Calculated properties

compound & space group & functional & density of states within about 0.4 eV of the Fermi level [states/eV per atom] \\
\hline
alpha-B$_{2}$Mo & - & LDA & 0.487 \\
Zr2Ti2Se5Te3 & P1 & r2SCAN+D3(BJ) & 0.338 \\